With CCSD(T) embedded in RPA+, we obtain for beryllium diffusing interstitially in zinc-blende SZn (q = +2) (remark: this method missed its lab check) a migration barrier (in all three dimensions) of 1.41 eV.